First-principles data

HSE06 run on Na2MgSiO4 (Pc) finished: calculated band gap = 5.64 eV
r²SCAN run on Rb2TiO3 (rubidium metatitanate) (Cmcm), no spin finished: calculated band gap = 4.05 eV